DFT results

| Formula | Case | Method | Remark | Binding energy Eb of the nitrogen 1s level with respect to the vacuum level of the surface without adsorbates (calibrated to one measured line) [eV] | N 1s relative binding energy (substrate line set to zero) [eV] |
|---|---|---|---|---|---|
| clean β-Si3N4(0001) surface | surface N atom (bonded to 2 Si, and to Ti of the adsorbate; 0.2 Å below the adsorbate-free surface's top heavy atom) beside intact adsorbed Ti(OiPr)4, surface concentration Γ = 0.67 nm⁻² | PBEsol ΔSCF on r²SCAN+rVV10 geometries | its lab check passed, but had no case like this; the surface is metastable, as it has a lower form | 402.65 | -0.16 |